First-principles data

- Mg-Gd compound Mg3Gd (Fm-3m), (110) surface, 7.7 Å film: PBEsol+U (remark: not the ground state) net magnetic moment μ 1.97 μB/atom